Task: estimate the r2SCAN+rVV10 result for MgPt2Al (space group P4/mmm, no. 123).
Answer: volume per atom 15 Å³/atom